Simulation summary

crystal & space group & case & method & remark & result \\
\hline
CaAu & No. 63 & neutral Au vacancy, supercell size: 24 atoms & DFT (PBEsol) & - & density of states within about 0.4 eV of the Fermi level 0.539 states/eV per atom \\
Cu6InO8 & I4/mmm & N substituting for O, 1 in 16 & DFT (PBEsol) & - & density of states within about 0.4 eV of the Fermi level 0.443 states/eV per atom \\
HfSnS2Te2 & P3m1 & - & rVV10 & - & density of states within about 0.4 eV of the Fermi level 0.354 states/eV per atom \\
Sc$_{2}$Ni$_{3}$Sn$_{2}$ & No. 160 & - & r2SCAN meta-GGA & - & density of states within about 0.4 eV of the Fermi level 0.646 states/eV per atom \\
L12 NbRh$_{3}$ & - & Al-on-Rh substitution, dopant: Al, 16.7% & HSEsol & - & density of states within about 0.4 eV of the Fermi level 0.403 states/eV per atom \\
rhombohedral perovskite LaNiO$_{3}$ & - & Hf-on-Ni substitution, dopant: Hf, 12.5% & DFT-LDA & - & density of states within about 0.4 eV of the Fermi level 0.341 states/eV per atom \\
Sn$_{5}$Ge$_{11}$ & No. 8 & - & DFT (PBEsol) & - & density of states within about 0.4 eV of the Fermi level 0.112 states/eV per atom \\
Sr$_{2}$Ir$_{3}$AgGa$_{4}$ & No. 21 & Al-on-Ga substitution (site 3 of 3), sublattice concentration 1/12 & DFT (PBEsol) & - & density of states within about 0.4 eV of the Fermi level 0.466 states/eV per atom \\
full-Heusler CrCo$_{2}$Ga & - & Si-on-Ga substitution, sublattice concentration 1/8 & r2SCAN meta-GGA & doubtful: the average over energy may be far from the value at the Fermi level itself, and can even change the other way & density of states within about 0.4 eV of the Fermi level 0.728 states/eV per atom \\
Au$_{2}$AgIn$_{2}$Sn & No. 115 & Ge-on-Sn substitution, sublattice concentration 1/4 & HSE06 hybrid DFT & - & density of states within about 0.4 eV of the Fermi level 0.313 states/eV per atom \\
La$_{5}$SnTe$_{4}$ & No. 87 & - & HSE06 hybrid DFT & - & density of states within about 0.4 eV of the Fermi level 0.441 states/eV per atom \\
Ba3Nb2TiO9 & P-3m1 & - & DFT-LDA & - & density of states within about 0.4 eV of the Fermi level 0.242 states/eV per atom \\
Fe$_{4}$Co$_{3}$NiB$_{4}$ & No. 38 & - & DFT (PBEsol) & - & density of states within about 0.4 eV of the Fermi level 0.934 states/eV per atom; spin polarisation near the Fermi level -26.15 %; largest spin moment on one atom 1.698 μB \\
Sc$_{4}$AsTe$_{3}$ & No. 139 & - & vdW-DF3-opt2 & - & density of states within about 0.4 eV of the Fermi level 0.613 states/eV per atom \\
HfTiPt3Ni3 & Fmmm & - & DFT (PBEsol) & doubtful: the average over energy may be far from the value at the Fermi level itself, and can even change the other way & density of states within about 0.4 eV of the Fermi level 0.511 states/eV per atom \\
Ta$_{2}$WMoC$_{4}$ & No. 156 & Nb-on-Ta substitution (site 1 of 2), sublattice concentration 1/8 & HSEsol & - & density of states within about 0.4 eV of the Fermi level 0.354 states/eV per atom \\